Task: estimate the transition-state theory with Eckart tunneling on r2SCAN-D4//ωB97X-D3(BJ) result for the gas-phase abstraction WH2Cp2 + CF3 → WHCp2 + CHF3 (remark: not checked against measurements; overstated, as the saddle lies below the reactants; strong spin-orbit coupling is left out).
Answer: log10 k at 100 °C (high-pressure limit, k in cm³ molecule⁻¹ s⁻¹) -12.3, log10 k at 200 °C (high-pressure limit, k in cm³ molecule⁻¹ s⁻¹) -12.8, log10 k at 300 °C (high-pressure limit, k in cm³ molecule⁻¹ s⁻¹) -13.1 and log10 k at 400 °C (high-pressure limit, k in cm³ molecule⁻¹ s⁻¹) -13.3

Q: What does r2SCAN+rVV10 give for one H2 molecule in vitreous SnO2 (remark: not checked against measurements; a learned potential made the glass; for the intact gas, which may also react with the glass; in some cells a lower path may be missing)?
A: The energy barrier for permeation from the gas phase to the highest saddle point on the most favourable path through the glass, median across 5 simulation cells is 1.97 eV, the ZPE-corrected Ea for permeation (energy maximum on the lowest-barrier route through the amorphous solid, relative to the free gaseous permeant, median of 5 cells) is 2.16 eV, the median percolation barrier for diffusion through 5 glass cells, each measured from its deepest site is 1.76 eV and the E_top − E_site for diffusion, ZPE included (highest point of the easiest path through the glass above the lowest-energy site, 5-cell median) is 1.79 eV.

Task: estimate the harmonic transition-state theory on RPBE//rev-vdW-DF2 result for the reaction RuCl2(CO)3* → RuCl2(CO)2* + CO* on Ru(0001) precovered with 7.9 O per nm² (1.02 nm² cell) (remark: may be too fast, as any rise to the separated fragments isn't counted).
Answer: log10 of the rate constant of the forward reaction in s⁻¹ at 200 °C 7.1, log10 of the rate constant of the forward reaction in s⁻¹ at 300 °C 8.0, log10 of the rate constant of the forward reaction in s⁻¹ at 400 °C 8.7 and log10 of the unblocked reaction probability per gas-surface encounter at 300 °C (no blocking by the layer) -8.1

Task: estimate the HSE06 on r2SCAN geometries result for a Ga atom (bonded to 4 O; 3.13 Å from the defect) at an O vacancy holding two H (charge 0; as two H on metals; the missing O was bonded to 3 In and 1 Ga; nearest metals Ga at 1.9 Å, In at 2.3 Å, In at 2.4 Å, In at 2.8 Å and Zn at 3.3 Å) in a-InGaZnO4 (low density, 5.53 g/cc) (remark: such values missed their lab check; a learned potential made the glass; includes a lasting rearrangement of the glass).
Answer: gallium-71 quadrupolar coupling C_Q -14.8 MHz

Task: estimate the LAK on r2SCAN geometries result for an O atom (bonded to 2 In and 2 Zn; to 2 In and 1 Zn without the defect; 2.56 Å from the defect) at an O vacancy holding one H (charge -1; as H on metal; the missing O was bonded to 2 In and 2 Zn; nearest metals Zn at 1.7 Å, Zn at 2.0 Å, In at 2.1 Å, In at 2.1 Å and In at 3.1 Å) in a-In–Ga–Zn–O with cation ratio In:Ga:Zn = 1:1:2 (remark: such values missed their lab check; a learned potential made the glass; it may ionize in a larger cell; metals trap two of the electrons, and in HSE06 such forms are almost never as stable as charge +1).
Answer: oxygen-17 quadrupolar coupling C_Q -1.63 MHz

Q: What does r2SCAN+rVV10 give for B2H6 on the bare palladium (111) surface (coverage 0.95 per nm², reacted: split into B2H5 (on Pd) and H (on Pd), 2 B-H bonds opened) (remark: this method missed its lab check; other products may be lower)?
A: The E_ads for reactive adsorption from the gas phase (negative if exothermic) is -2.30 eV.

Task: estimate the r2SCAN with a full core hole result for an O atom (of a hydroxyl; neighbours Zn at 2.05 Å (which has 4 O), Zn at 2.12 Å (4 O), In at 2.25 Å (6 O); H at 0.971 Å; 0.97 Å from the defect) at interstitial H (charge +1; as a hydroxyl; nearest metals Zn at 2.4 Å, Zn at 2.5 Å, In at 2.7 Å, In at 2.7 Å and Zn at 3.0 Å) in amorphous indium-zinc oxide (1:2 In:Zn) (1 eV broadening, energy scale calibrated to ZnO's measured peak) (remark: not checked against measurements; a learned potential made the glass).
Answer: O K-edge XAS peak cross-section (1st of 3 peaks) 1.59 Mb, oxygen K-edge photoabsorption cross section at peak 2 of 3 0.81 Mb and O K-edge absorption cross section at the 3rd of 3 peaks 0.48 Mb

Task: estimate the DFT-r2SCAN result for the vacancy–H complex (V_O–H_i) in C-type scandium oxide (charge +1, C1 symmetry, local vibrational mode: the 3rd highest of 3) (remark: the H fills the vacancy).
Answer: ν_harm 879 cm-1

Task: estimate the RPBE//rev-vdW-DF2 result for the decomposition of chemisorbed or physisorbed CH3CHCH2 to surface-bound CH3CHCH and H on Al/Ru-terminated RuAl(110) (remark: not checked against measurements).
Answer: reaction energy with each species adsorbed separately -0.19 eV

Task: estimate the one-shot HSE06 on r2SCAN+rVV10 orbitals and geometries result for a free-standing (001) film of 6 cation layers cut from antipolar orthorhombic (Pbca) ZrO2 (indexed on a 10.1 × 5.3 × 5.1 Å cell, bare, doped with 1 La for Zr and 1 interstitial H per 53 Å² cell, dopants in the second cation layer) (remark: the same calculation in r2SCAN+rVV10 missed its lab check; includes a rearrangement of a face with the dopants in the middle).
Answer: segregation energy relative to the film center (negative if favorable) -1.218 eV per La

Task: estimate the DFT-r2SCAN result for diffusion of the pair of substitutional S and a vacancy on Ni sites along the Σ5 (210)[001] symmetric tilt grain boundary in CsCl-type NiAl (remark: not checked against measurements; a lower path may exist).
Answer: migration energy along [1-20] 2.57 eV

Q: What does DFT-PBEsol give for the band of the bend of OH bonded to Si (mixed with the Si-O stretch of OH bonded to Si; motion of the slab's own bonds; one mode per cell) at the reacting site before the step O-H* + InMe3 → O-InMe2* + CH4 on α-cristobalite SiO2(101) with 4.9 single silanols per nm² (1.6 nm² cell) (remark: not checked against measurements)?
A: The infrared intensity I⊥ (per cell, field perpendicular to the surface plane) is 11 km/mol.